First-principles data

Within VASP (PBE), the strontium defect in GaN is found to have a level above the valence edge of 0.6567 eV, a barrier to hole capture of 0.122 eV, a DLTS peak temperature of 305 K and a radiative electron capture coefficient of 0.532 10⁻¹³ cm³/s.